- PdCu3As2 [P-4m2]: DFT (LDA) ρ 8.863 g/cm^3, mean nearest-neighbor separation 2.435 Å, lattice parameter a 3.765 Å, lattice parameter c 5.907 Å, ⟨d_NN⟩ (Pd site, 12-fold coordination) 2.609 Å
- SbGa₇PAs₇ [#8]: DFT-PBE ρ 5.011 g/cm^3, mean nearest-neighbor separation 2.480 Å, lattice parameter a 27.76 Å, unit-cell parameter b 4.034 Å, lattice parameter c 6.990 Å, lattice angle β of the conventional cell 99.46 °
- AsS (arsenic(II) sulfide) [#225]: DFT-PBE ρ 4.609 g/cm^3, mean nearest-neighbor separation 2.681 Å, lattice parameter a 5.362 Å, ⟨d_NN⟩ (S site, 6-fold coordination) 2.681 Å [experimental value: AsS (realgar, P21/c): density 3.477 g/cm³]
- ZrO₂ (zirconium oxide) [#60]: DFT-PBEsol ρ 5.574 g/cm^3, mean nearest-neighbor separation 2.041 Å, lattice parameter a 5.002 Å, unit-cell parameter b 5.656 Å, lattice parameter c 5.190 Å, ⟨d_NN⟩ (Zr site, 6-fold coordination) 2.107 Å [experimental value: ZrO2 (phase not stated): density 5.9 g/cm³ (ceramic, printed as specific gravity)]
- rubidium ruthenium sulfide Rb₄RuS₄ [#215]: DFT-PBEsol ρ 3.362 g/cm^3, mean nearest-neighbor separation 2.706 Å, lattice parameter a 6.558 Å, ⟨d_NN⟩ (Ru site, 4-fold coordination) 2.235 Å
- strontium titanium tin oxide Sr₂TiSnO₆ [#87]: DFT-PBE ρ 5.601 g/cm^3, mean nearest-neighbor separation 2.117 Å, lattice parameter a 5.655 Å, lattice parameter c 8.117 Å, ⟨d_NN⟩ (Sn site, 6-fold coordination) 2.078 Å
- W2Te [P-3m1]: DFT (LDA) ρ 15.55 g/cm^3, mean nearest-neighbor separation 2.719 Å, lattice parameter a 3.113 Å, lattice parameter c 18.91 Å, average W-site bond length (first coordination sphere) 2.714 Å
- potassium tantalum bismuth oxide K₂TaBiO₆ [#123]: DFT (r2SCAN) ρ 6.909 g/cm^3, mean nearest-neighbor separation 2.178 Å, lattice parameter a 4.077 Å, lattice parameter c 8.157 Å, ⟨d_NN⟩ (Bi site, 6-fold coordination) 2.066 Å
- ordered Sn₀.₂₅Si₀.₂₅Ge₀.₅ [#156], P3m1 site ordering, fraction of unlike pairs = 25%: DFT-PBEsol ρ 4.866 g/cm^3, mean nearest-neighbor separation 2.472 Å
- cubic Laves phase SrPd₂: DFT-PBEsol ρ 8.471 g/cm^3, mean nearest-neighbor separation 2.909 Å, lattice parameter a 7.781 Å, ⟨d_NN⟩ (Pd site, 6-fold coordination) 2.751 Å [experimental value: density 8.474 g/cm³ (Cu2Mg type (C15)), a = 7.8 Å (Cu2Mg type (C15), X-ray diffraction)]
- intermetallic CoIrAl₂ [#123]: DFT-PBE ρ 9.962 g/cm^3, mean nearest-neighbor separation 2.523 Å, lattice parameter a 2.951 Å, lattice parameter c 5.839 Å, ⟨d_NN⟩ (Ir site, 8-fold coordination) 2.598 Å
- LaAlO3 [P3m1]: DFT (r2SCAN) ρ 5.617 g/cm^3, mean nearest-neighbor separation 2.120 Å, lattice parameter a 3.572 Å, lattice parameter c 17.17 Å, ⟨d_NN⟩ (Al site, 4-fold coordination) 2.030 Å [experimental value: LaAlO3 (perovskite, R-3c): density 6.532 g/cm³ (from unit-cell volume)]
- AgMgAuSn [F-43m]: DFT-PBEsol ρ 9.848 g/cm^3, mean nearest-neighbor separation 2.905 Å, lattice parameter a 6.710 Å, ⟨d_NN⟩ (Ag site, 8-fold coordination) 2.905 Å
- ordered Cd₀.₂Zn₀.₈O [#160]: DFT-PBEsol ρ 5.970 g/cm^3, mean nearest-neighbor separation 1.982 Å, lattice parameter a 3.272 Å, lattice parameter c 40.86 Å, ⟨d_NN⟩ (Cd site, 4-fold coordination) 2.162 Å
- ordered Ge₀.₇₅Sn₀.₂₅ [#187]: DFT (LDA) ρ 6.995 g/cm^3, mean nearest-neighbor separation 2.906 Å, lattice parameter a 3.106 Å, lattice parameter c 9.564 Å, ⟨d_NN⟩ (Ge site, 12-fold coordination) 3.023 Å
- PdPt₅GeSi₅ [#25]: DFT-PBEsol ρ 12.35 g/cm^3, mean nearest-neighbor separation 2.446 Å, lattice parameter a 3.409 Å, unit-cell parameter b 3.431 Å, lattice parameter c 14.89 Å, ⟨d_NN⟩ (Pt site, 10-fold coordination) 2.703 Å
- InScBN₃ [#8]: DFT-PBEsol ρ 5.187 g/cm^3, mean nearest-neighbor separation 1.770 Å, lattice parameter a 10.55 Å, unit-cell parameter b 3.124 Å, lattice parameter c 4.561 Å, lattice angle β of the conventional cell 115.1 °
- Sc2RuBiO6 [R3]: DFT-PBEsol ρ 6.662 g/cm^3, mean nearest-neighbor separation 2.063 Å, lattice parameter a 5.424 Å, lattice parameter c 14.56 Å, ⟨d_NN⟩ (Ru site, 6-fold coordination) 2.070 Å
- Ge₃Hf₃N₈ [#6]: DFT (r2SCAN) ρ 7.171 g/cm^3, mean nearest-neighbor separation 1.904 Å, lattice parameter a 8.161 Å, unit-cell parameter b 3.282 Å, lattice parameter c 8.263 Å, lattice angle β of the conventional cell 115.1 °
- TiHI [#194]: DFT-PBE ρ 3.912 g/cm^3, mean nearest-neighbor separation 2.153 Å, lattice parameter a 4.856 Å, lattice parameter c 7.310 Å, ⟨d_NN⟩ (Ti site, 2-fold coordination) 1.827 Å
- palladium cobalt boride PdCoB [#69]: DFT-PBE ρ 9.272 g/cm^3, mean nearest-neighbor separation 2.245 Å, lattice parameter a 4.636 Å, unit-cell parameter b 7.314 Å, lattice parameter c 7.444 Å, ⟨d_NN⟩ (Pd site, 15-fold coordination) 2.628 Å
- LiAlPI [R3m]: DFT (LDA) ρ 3.257 g/cm^3, mean nearest-neighbor separation 2.386 Å, lattice parameter a 4.179 Å, lattice parameter c 19.39 Å, ⟨d_NN⟩ (I site, 4-fold coordination) 2.868 Å
- Mo (molybdenum) [#225]: DFT-PBEsol ρ 10.27 g/cm^3, mean nearest-neighbor separation 2.800 Å, lattice parameter a 3.959 Å, ⟨d_NN⟩ (Mo site, 12-fold coordination) 2.800 Å [experimental value: Mo (Im-3m): density 10.222 g/cm³ (298 K, directly measured density)]
- SbGa2PAs2 [Imm2]: DFT-PBE ρ 4.638 g/cm^3, mean nearest-neighbor separation 2.494 Å, lattice parameter a 4.096 Å, unit-cell parameter b 12.76 Å, lattice parameter c 6.058 Å, ⟨d_NN⟩ (Sb site, 4-fold coordination) 2.806 Å